DFT results

Compound	System	Theory	Partial charge of the reacting Ru atom at the transition state from Bader analysis [e]	Partial charge of the reacting C atom at the transition state from Bader analysis [e]	Partial charge of the reacting H atom at the transition state from Bader analysis [e]
clean Ru(0001) surface	reaction Ru(acac)3 → C15H20O6Ru* + H* (by C-H scission; Ru(acac)3 = tris(acetylacetonato)ruthenium), supercell area of 1.57 nm²	r²SCAN+rVV10	0.07	-0.09	-0.04